Simulation summary

formula & space group & case & functional & remark & result \\
\hline
α-oxygen & - & +2% uniaxial strain along [010], other dimensions held & DFT (LDA) & doubtful: a reported test of magnetic order or of stability may not show what is said of it & net magnetic moment 1.00 μB/atom \\
carbon diselenide & Pnma & at 8 GPa & r2SCAN+D3(BJ) & - & computed smallest direct gap 1.074 eV \\
Ta₅Nb₃N₆ & C2/m & - & BEEF-vdW & - & formation energy -0.88 eV/atom \\
Ag₃TlZrS₄ & P4̄3m & +0.5% biaxial strain in the (001) plane & DFT (r2SCAN) & - & hole mass (harmonic mean over directions) 0.818 m_e; energy relative to the unstrained cell 0.219 meV/atom; mean in-plane stress, positive in tension 0.300 GPa \\
TiZnPb2 & P4/mmm & - & WC & doubtful & mean Fermi velocity 4.896 10⁵ m/s \\
Mg₂Y₃ & P4/mmm & at 3 GPa & revTPSS & - & computed band gap 0.00 eV \\
NiNbO₃ & R3̄c & - & DFT-PBEsol & - & density of states within about 0.2 eV of the Fermi level 0.737 states/eV per atom; spin polarisation near the Fermi level -97.78 %; largest spin moment on one atom 0.992 μB \\
stannite Cu2ZnGeSe4 & I-42m & +2% uniaxial strain along [110] & PET-OMAD-S (machine-learned potential) & - & energy relative to the unstrained cell 1.884 meV/atom; uniaxial stress, positive in tension 1.442 GPa \\